Calculated properties

* the reaction HCHO* → HCO* + H* on Ir(111) precovered with 1.9 hfac per nm², 1.61 nm² cell, hfac: hexafluoroacetylacetonate: r²SCAN+rVV10//rev-vdW-DF2 (remark: the same calculation in rev-vdW-DF2 missed its lab check on clean surfaces' barriers; any barrier to entering the layer is left out; the saddle is mainly another motion than the bond's breaking) transition-state energy relative to the gas-phase reactant -1.11 eV
* gas-phase ion-pair formation e⁻ + SiCl(NMe2)3 → SiCl(NMe2)2⁻ + NMe2⁺ (rearranged) + e⁻: B2GP-PLYP-D3(BJ)//ωB97X-D3(BJ) (remark: not checked against measurements) thermochemical reaction threshold ΔE(0 K) 8.38 eV
* reaction Ru(C6H6)(tmm)* → Ru(C6H6)* + tmm* on Ru(0001) precovered with 10.1 O per nm², 1.59 nm² cell, tmm: trimethylenemethane: harmonic transition-state theory on r²SCAN+rVV10//rev-vdW-DF2 (remark: the same calculation in rev-vdW-DF2 missed its lab check on clean surfaces' barriers; the path may rise further; only an estimate, as no saddle converged; may be too fast, as any rise to the separated fragments isn't counted) 200 °C forward rate constant, log10(k/s⁻¹) 4.7, 300 °C forward rate constant, log10(k/s⁻¹) 6.0, 400 °C forward rate constant, log10(k/s⁻¹) 6.9, log10 of the reactive sticking probability at 300 °C, assuming no blocking by the layer -0.2
* 3C-SiC (F-43m), Ag on Si's site, 3C polytype, charge 0, spin 3/2, about Td symmetry, nucleus: Si with 4 C at 1.88 to 1.89 Å, 5.34 Å from the atom with the most spin, mean of 12 alike: DD-PBE0 on HSE06 geometries spin density integrated over the atom's Voronoi cell -0.001 electrons
* low quartz (SiO2), vacant Si site adjacent to interstitial H, N↑ − N↓ equivalent to 1 μB at q = -2 and 0 μB at q = -3, higher-lying local minimum at q = -2: DFT-r2SCAN (remark: one charge is never the lowest (negative U); an unsure charge correction) ΔQ (-2/-3) 1.90 amu^½ Å, maximum ionic displacement between the -2 and -3 charge states 0.20 Å
* amorphous In-Zn oxide (In:Zn = 2:1), In atom (bonded to 6 O; 3.49 Å from the defect) at an O vacancy with one H 3.3 Å away (charge -1; as H on metal; the missing O was bonded to 3 In and 1 Zn; the metals nearest to the vacant site are In at 1.8 Å, In at 1.9 Å, In at 2.0 Å, In at 3.4 Å and In at 3.5 Å): HSE06 on r²SCAN geometries (remark: such values missed their lab check, which had only other elements; a learned potential made the glass; metals trap two of the electrons, and in HSE06 such forms are almost never as stable as charge +1) ¹¹⁵In NMR quadrupolar coupling parameter C_Q 177 MHz
* MoF6 on GaN(0001), top Ga atoms three-quarters NH2-terminated and one-quarter NH3-terminated, molecular adsorption, coverage 0.95 nm⁻²: r²SCAN+rVV10 (remark: the gap nearly closes, so it's sensitive to the cell and method; the slab has an unscreened polarization field) min. nonbonded d(F···H), F in adsorbate, H in surface 2.43 Å, largest-magnitude change in Mo-F bond length on adsorption (signed) 0.030 Å
* hydroxylated monoclinic ZrO2(-111), with 2.3 terminal OH, 2.3 bridging OH and 2.3 H2O per nm², etch step *Zr + *OH + HF(g) + HF(g) → *Zr-F + HF(g) + H2O(g) (HF turning OH into H2O, with a second HF as the proton's relay), 1.33 nm² cell: RPBE//r²SCAN+rVV10 (remark: not checked against measurements; a higher saddle may lie on the way; a lower path may exist; the product is barely a minimum; the saddle covers only a later part of the step; the saddle covers only part of the step) reverse activation barrier with respect to the adsorbed final state 0.02 eV
* OH⁻-mediated Si–N bond breaking in the Si(OH)3-NHSi(NH2)3 cluster model of silicon nitride in water, associative pathway, 3 additional explicit waters, etchant concentration 1 mol/L: r²SCAN-D4/SMD//B3LYP-D4 (remark: this method missed its lab check) relative Gibbs energy of the pre-reactive complex (25 °C, separated reactants as zero) -2.5 kJ mol⁻¹, Gibbs energy of activation Δ‡G for TS1 measured from the isolated reactants (formation of the Si-O bond, 25 °C) 39.8 kJ mol⁻¹, free energy of intermediate 1 (adduct) at 25 °C with respect to the separated reactants 22.7 kJ mol⁻¹, relative Gibbs energy of TS2 (hydrogen transfer, 25 °C, separated reactants as zero) 46.1 kJ mol⁻¹, relative Gibbs energy of the adduct INT2 (25 °C, separated reactants as zero) 29.1 kJ mol⁻¹, free energy of the third transition state (Si-N bond breaking with hydrogen transfer) with respect to the isolated reactants at 25 °C 31.0 kJ mol⁻¹
* atomic Ir on a single HfS2 sheet (1T polytype, isolated adatom): transition-state theory on r²SCAN+rVV10 (remark: this method missed its lab check on barriers; a lower route may have been missed; the prefactor is assumed, and may be tenfold off) jump rate per path along the easiest diffusion direction at 25 °C 150000 s⁻¹, jump rate per path along the easiest diffusion direction at 100 °C 6.5e+06 s⁻¹, jump rate per path along the easiest diffusion direction at 250 °C 5e+08 s⁻¹, jump rate per path along the easiest diffusion direction at 400 °C 6e+09 s⁻¹
* a free-standing (-111) film of 6 cation layers cut from monoclinic (P21/c) HfO2, with 2 H2O taken up on each face, doped with 2 La for Hf and 1 O vacancy per 44 Å² cell, dopants in the outermost cation layer: one-shot HSE06 on r²SCAN+rVV10 orbitals and geometries (remark: not checked against measurements; includes a lasting rearrangement of the host; sensitive to the arrangement of H; the k-mesh can miss a band edge) ionisation potential of the dopant-side surface 6.99 eV, IP (far surface) 7.29 eV, electron affinity (E_vac − EC), near-dopant face 1.16 eV, χ (surface far from the dopants) 1.45 eV, theoretical band gap Eg (counting any surface states) 5.8 eV
* Mo (Im-3m), cleavage through a sheet of Bi on Mo sites in the (100) plane, 2.52 Bi per nm² or 1 per 4 primitive cells of the plane, neutral cell, cut between atomic planes 1.58 Å apart, with Bi in the crystal before cleaving: DFT-r2SCAN (remark: r2SCAN probably overstates the clean faces' magnetism) q_Bader(Bi) -0.37 e, d_min(Bi-Mo) 2.823 Å, sheet-normal dilatation 0.12 Å
* amorphous La2Si2O7, reaction Si-O + HCl → Si-Cl + H-O of one molecule with one Si-O bond, at one 1.66 Å bond picked as typical, with the attacked Si bonded to 4 O, and the leaving O to 2 Si at an angle of 118° to the bond, in the product: r²SCAN+rVV10 (remark: a learned potential made the glass; other bonds change too; the molecule splits at another bond first) d(Si–O) between the attacked and leaving atoms 3.24 Å, Si–Cl_mol distance at the attacked Si 2.13 Å, separation between the incoming molecule's Cl and the transferred H 2.84 Å, d(O_leaving–H_transferred) 1.00 Å
* bilayer of ZrSSe (Se-Zr-S from the bottom) on ZrSSe (S-Zr-Se from the bottom) midway between AbC AcB and AbC BaC stacking, anion positions in capital letters, lowest atomic plane first: rev-vdW-DF2 (remark: not checked against measurements; sensitive to the choice of valence shells) E_tot − E_tot(AbC AcB stacking) 14.00 meV per unit cell, perpendicular distance between facing atomic planes of neighbouring layers 3.161 Å
* the gas-phase dissociative ionization e⁻ + Hf(NMe2)3(OH) → Hf(NMe2)2(OH) + NMe2⁺ (rearranged) + 2 e⁻: B2GP-PLYP-D3(BJ)//ωB97X-D3(BJ) (remark: not checked against measurements) thermochemical reaction threshold ΔE(0 K) 9.90 eV
* exit-channel complex of the gas-phase RuH(O)F3 + SiH4 → RuH2(O)F2 + SiH3F ligand exchange, S = 0: ωB97X-D3(BJ) Hirshfeld fragment charge (first reactant) -0.17 e
* polar o-HfO2 with 6.25% of the cations replaced by Sr and 3.12% of the O sites left vacant as compensation, ε = +2% (biaxial), (001) film, Hf30Sr2O62 SQS supercell, uniform P reversal, oxygen moving across the cation planes via a Pbcm structure: r²SCAN+rVV10 mean anion displacement relative to the cations 0.710 Å, mean effective charge of an anion over its switching displacement -2.08 e
* gaseous Mn(OH)(CO)3, name: tricarbonyl(hydroxo)manganese: G0W0@ωB97X-D3(BJ)//ωB97X-D3(BJ) (remark: not checked against measurements) binding energy of occupied level 7, counted from the highest, with levels of like energy grouped 17.3 eV, binding energy of occupied level 8, counted from the highest, with levels of like energy grouped 19.0 eV, binding energy of occupied level 9, counted from the highest, with levels of like energy grouped 19.7 eV, binding energy of occupied level 10, counted from the highest, with levels of like energy grouped 30.0 eV, binding energy of occupied level 11, counted from the highest, with levels of like energy grouped 34.9 eV
* cubic Y2O3, substitutional Al on the Y site adjacent to substitutional Si on the Y site, charge 0, spin 1/2, on the Y site with 6 O at a mean 2.28 Å and the Y site with 6 O at a mean 2.28 Å, about C1 symmetry, nucleus: O with 4 Y at 2.22 to 2.30 Å, 4.18 Å from the atom with the most spin: r²SCAN on HSE06 geometries (remark: this charge is never the stable one; in a test radical the isotropic part was over 25% off the all-electron value) isotropic ¹⁷O hyperfine constant A_iso -16.3 MHz, axial component of the ¹⁷O hyperfine tensor, (A∥ − A_iso)/2 -2.99 MHz
* interstitial O near the interface of amorphous HfO2 on amorphous In2O3, 6.8 Å into the amorphous In2O3 from interface 1, bonded to 1 In + 2 O at charge +2, bonded to 4 In at charge -2: DFT-HSE06 (remark: one site in one model; a metastable level; the glass itself may hold the carrier; the defect moves or rebonds away from this site; this method missed its lab check) Fermi level above the amorphous In2O3 VBM at which charge states +1 and 0 have equal formation energy 1.14 eV, conduction band minimum of amorphous In2O3 minus the (+1/0) charge transition level 0.90 eV, Fermi level above the amorphous HfO2 VBM at which charge states +1 and 0 have equal formation energy 1.37 eV, conduction band minimum of amorphous HfO2 minus the (+1/0) charge transition level 4.18 eV
* cubic InP (#216), mode I cleavage on (111), split across an interplanar gap of 2.56 Å, exposing indium on one face and phosphorus on the opposite face: DFT-r2SCAN (remark: may depend on the slab's thickness) max. atomic magnetic moment (rigid cleavage, fully separated) 0.21 μ_B
* O vacancy plus N close to the interface between HfO2 and the (0001) face of GaN, 0.8 Å deep in a-HfO2 on Ga-face GaN (0001), interface 1: DFT-r2SCAN (remark: one site in one model; includes a wider rearrangement of the stack; not checked against measurements) energy required to remove the N atom to a free neutral atom at fixed defect charge +1 4.37 eV, energy required to remove the N atom to a free neutral atom at fixed defect charge 0 5.07 eV, binding energy relative to an isolated N atom with the Fermi level at the conduction band minimum of GaN (positive = bound) 6.97 eV
* a-InGaZnO (In:Ga:Zn = 1:2:1), O vacancy with one H 2.0 Å away (charge 0; as H on metal; the missing O was bonded to 2 Ga and 1 Zn; the metals nearest to the vacant site are Ga at 1.6 Å, Zn at 2.1 Å, Ga at 2.3 Å, Ga at 3.1 Å and Zn at 3.1 Å): DFT-HSE06 (remark: not checked against measurements; a learned potential made the glass) energy with respect to the mean of the two adjacent charge states (positive means this state is never stable) 1.62 eV
* tetragonal Ru2Al3 (#139), vacancy-mediated Cu diffusion, Ru-substitutional, in a pair with V_Ru, rich limits at Δμi = 0 or zero vacancy formation energy, whichever is reached first, without other compounds: RPBE on r²SCAN geometries (remark: the same calculation in r2SCAN missed its lab check; an upper bound; diffusion in real samples may be far faster) Ea for diffusion, equilibrium cv, Ru-rich 5.08 eV, Ea for diffusion, equilibrium cv, Al-rich 3.39 eV
* Si(111):CH3 (1 ML, atop every top Si), one impact of a neutral 50 eV Ar atom, polar angle 0°, aim 0.1 Å from highest Si, trajectory clearing an H at 2.3 Å above the top by 0.96 Å and an H at 2.3 Å above the top by 0.99 Å, T_slab = 0 K: DFT-r2SCAN (remark: not checked against measurements; a longer run might end differently; one trajectory, not a mean) lasting energy change of the relaxed slab holding the Ar and whatever left it, at rest, relative to the untouched slab and the free projectile 12.33 eV
* amorphous InGaZnO4 quenched at 3 K/ps, Ga atom (bonded to 4 O; 3.79 Å from the defect) at an O vacancy with one H 3.6 Å away (charge -1; as H on metal; the missing O was bonded to 2 In and 1 Zn; the metals nearest to the vacant site are Zn at 1.4 Å, Ga at 1.5 Å, In at 2.4 Å, Zn at 2.9 Å and Zn at 3.5 Å): DFT-r2SCAN (remark: not checked against measurements; a learned potential made the glass; metals trap two of the electrons, and in HSE06 such forms are almost never as stable as charge +1; without the cell's charged background, about 0.2 eV higher per unit of positive charge; with the core hole its sign may differ) initial-state Ga 1s core-level shift (CLS) from the mean Ga binding energy in the defect-free film -0.12 eV, Ga 1s binding energy shift without final-state effects, relative to the same atom in the absence of the defect -0.28 eV
* transfer of one nitrogen atom from N2O* to the surface, leaving NO*, on Rh(111) initially covered with 1.9 EtCp groups/nm², supercell area of 1.57 nm²: harmonic transition-state theory on rev-vdW-DF2 (remark: this method missed its lab check on clean surfaces' barriers) 200 °C forward rate constant, log10(k/s⁻¹) 8.1, 300 °C forward rate constant, log10(k/s⁻¹) 9.0, 400 °C forward rate constant, log10(k/s⁻¹) 9.6, log10 of the reverse rate constant in s⁻¹ at 300 °C, per site at unit coverages -5.8, log10 of the reactive sticking probability at 300 °C, assuming no blocking by the layer -0.2
* trigonal YOF, interstitial Au: r²SCAN with HSE06 band edges (remark: a lower state may be missing; the guest may have taken a host atom's site) ZPL (h⁺ capture at q = -1) 3.83 eV, Franck–Condon shift for hole capture at charge -1 1.94 eV, emission FWHM at 300 K for hole capture in charge state -1 0.78 eV
* H-decorated V_P near the In-terminated interface of Al2O3 on InP(001), interface 1 (cation-terminated upper (001) face of InP under Al2O3), 2.0 Å into InP: HISS (remark: one site in one model; a metastable level in HSE06; includes a wider rearrangement of the stack; the same calculation in HSE06 missed its lab check) thermodynamic charge transition level ε(+1/0) referenced to the InP valence band maximum 0.14 eV
* gas-phase formation of WO(NH2)3F and HF from WO(NH2)2F2 and NH3 by protonolysis: ωB97X-D3(BJ) length of the new tungsten–nitrogen bond in the first reaction product 1.94 Å, Mayer bond order of the first product's new tungsten–nitrogen bond 1.19, Hirshfeld charge q(W) in the first product 0.78 e, r(H–F) for the bond formed in the second product 0.93 Å, Mayer bond order of the second product's new hydrogen–fluorine bond 0.97
* O vacancy with 2 added H atoms near the amorphous HfO2/amorphous SiO2 interface, within non-crystalline HfO2, 2.0 Å from interface no. 1: DFT-HSE06 (remark: one site in one model; this method missed its lab check) Fermi level above the amorphous HfO2 VBM at which charge states +2 and 0 have equal formation energy 3.67 eV
* 2H-WS2 (P63/mmc) with Te on 1% of the S sites (3.7×10²⁰ cm⁻³), bulk layered crystal, periodic array of neutral dopants, at the undoped r2SCAN+rVV10 lattice, no spin-orbit coupling: LAK on r²SCAN+rVV10 geometries (remark: the same calculation in HSE06 missed its lab check) theoretical ΔEg on doping (host-like band edges) -0.016 eV